DFT results

Q: What does r²SCAN+rVV10 give for Ag3RuBr6Cl2 in #12?
A: The calculated band-gap energy is 0.00 eV.

Task: estimate the hybrid DFT (HSE06) result for K2AgPaSe4 in #10.
Answer: calculated band-gap energy 1.57 eV

Q: What does DFT (r2SCAN) give for Zr3PtN in #63?
A: The mean Bader atomic volume of zirconium is 14.8 Å³, the mean Bader atomic volume of platinum is 28.4 Å³ and the mean Bader atomic volume of nitrogen is 12.8 Å³.

Q: What does r²SCAN + SOC give for KCOF3 in #14?
A: The valence-band spin-splitting energy is 0.00 meV, the spin-splitting coefficient α_VB is 0.00 eV Å, the spin-orbit-induced spin splitting in the conduction band is 0.00 meV and the k-linear conduction-band spin-splitting coefficient is 0.00 eV Å.